Computed values

r2SCAN gives EuOF (R-3m) an average on-site force constant of Eu of 217 N/m, an average on-site force constant of O of 149 N/m and an average on-site force constant of F of 88 N/m.
HSE06 with spin–orbit coupling gives n-type carriers in hexagonal YAgSi (#189) a S at carrier concentration 1e+18 cm⁻³ and T = 900 K of -13 μV K⁻¹, a S at carrier concentration 1e+19 cm⁻³ and T = 900 K of -14 μV K⁻¹, a S at carrier concentration 1e+20 cm⁻³ and T = 900 K of -22 μV K⁻¹ and a S at carrier concentration 1e+21 cm⁻³ and T = 900 K of -43 μV K⁻¹.
r2SCAN+rVV10 and r2SCAN predicts that Mg2Cd3TeS4 (I-4m2) (remark: signs depend on the cell's orientation) has a piezoelectric modulus e15 of -0.21 C/m2 and a piezoelectric modulus e31 of -0.34 C/m2.
r2SCAN+U gives SrCo2(AsO4)2 (P-1) (remark: without LO-TO splitting) a highest optical phonon frequency at Γ of 899 cm^-1.
r2SCAN gives cubic MgTiIrGa (#216) a calculated direct gap Eg^dir of 1.38 eV and a bandgap calculated with spin–orbit coupling (SOC) of 1.16 eV.
HSE06 with spin–orbit coupling predicts that n-type carriers in monoclinic SnTaNbO6 (#8) has a S at carrier concentration 1e+18 cm⁻³ and T = 300 K of -550 μV K⁻¹, a S at carrier concentration 1e+19 cm⁻³ and T = 300 K of -354 μV K⁻¹, a S at carrier concentration 1e+20 cm⁻³ and T = 300 K of -170 μV K⁻¹ and a S at carrier concentration 1e+21 cm⁻³ and T = 300 K of -53 μV K⁻¹.
HSE06 with spin–orbit coupling predicts that n-type carriers in tetragonal Cu2InGaS4 (#121) has a peak thermoelectric power factor per relaxation time at room temperature of 1.7 ×10¹⁰ W/(m K² s), a peak thermoelectric power factor per relaxation time at 600 K of 4.5 ×10¹⁰ W/(m K² s) and a peak thermoelectric power factor per relaxation time at 900 K of 11 ×10¹⁰ W/(m K² s).
r2SCAN predicts that tetragonal Hf2ON2 (#139) has a high-frequency dielectric constant ε∞ of 4.94, an ionic dielectric constant ε_ion of 7.19, an optical index n of 2.22, an optical anisotropy Δn of 0.372, a reflectivity below the band gap of 0.144 and an αel of 11.7 Å³ per formula unit.